{"compound": "reaction Ru(CH3NC(CH2)NCH3)(Me-amd)* → Ru(Me-amd)* + CH3NC(CH2)NCH3* on Ru(10-11)", "system": "Me-amd: N,N'-dimethylacetamidinate", "method": "r2SCAN+rVV10//rev-vdW-DF2", "remark": "this method puts whole depositions too far uphill", "ΔE of reaction with adsorbates at infinite separation [eV]": 0.30}
{"compound": "the reaction MoO2(acac)* → MoO(acac)* + O* on Mo(111)", "system": "acac: acetylacetonate", "method": "RPBE//rev-vdW-DF2", "remark": "this method puts whole depositions too far uphill", "ΔE of reaction with adsorbates at infinite separation [eV]": -0.04}
{"compound": "non-crystalline SiO2 with 4.1 surface OH groups per square nanometer", "system": "reaction O-H* + SiMe2(nOct)(NMe2) → O-SiMe2(nOct)* + HNMe2 (SiMe2(nOct)(NMe2) = (dimethylamino)dimethyl(octyl)silane), 2.90 nm² supercell", "method": "optB88-vdW//r2SCAN+rVV10", "remark": "not checked against measurements; one patch of a glass that a learned potential made; the slab has a lower form", "net reaction energy with reactants and products at infinite separation [eV]": -1.26, "reaction energy including product desorption, relative to the separated reactants, with the surface annealed [eV]": -1.40}
{"compound": "clean TiN(100) slab", "system": "etch step *Ti + *NH2 + HBr(g) → *Ti-Br + NH3(g) (HBr turning NH2 into NH3; once the site has reacted with 2 HBr), 1.16 nm² surface cell", "method": "r2SCAN+rVV10", "remark": "not checked against measurements", "reaction energy ΔE = E(separated products) − E(separated reactants) [eV]": -1.35, "ΔE_rxn (separated reactants → separated products, most favourable site found) [eV]": -1.42, "energy of the adsorbed product state with respect to the separated reactants [eV]": -2.42, "desorption energy of the gaseous reaction product [eV]": 1.07}
{"compound": "amorphous Si3N4 substrate covered with NH2 at 4.3 per nm² and NH at 4.3 per nm²", "system": "etch step (*N)3Si(NH2) + H2O(g) → (*N)2Si(NH2)(OH) + *NH (H2O breaking the Si-N back bond), initial coordination shell of the reacting Si: 4 N at 1.73, 1.73, 1.79 and 1.79 Å, scissile bond 1.79 Å, supercell area 1.16 nm²", "method": "HSE06-D3(BJ)//r2SCAN+rVV10", "remark": "not checked against measurements; its edge-sharing tetrahedra may be unusually reactive; one patch of a glass that a learned potential made; one site of one small amorphous model; the surface is metastable, as it has a lower form", "product energy relative to the separated reactants [eV]": -1.45}
{"compound": "bare W(110) surface", "system": "reaction Hthd → thd* + H* (by O-H scission; Hthd = 2,2,6,6-tetramethyl-3,5-heptanedione (enol)), 1.48 nm² supercell", "method": "r2SCAN+rVV10", "remark": "not checked against measurements", "reaction energy to the adsorbed products relative to the separated reactants (annealed surface) [eV]": -4.64}